DFT results

## N at the Σ13 (31-40)[0001] symmetric tilt grain boundary in hcp Ru, most stable interstitial site, one solute atom per 0.83 nm²
r2SCAN results
remark: this method missed its lab check
E_seg vs. interstitial solute in bulk Ru (E_seg < 0: segregation favored): -1.52 eV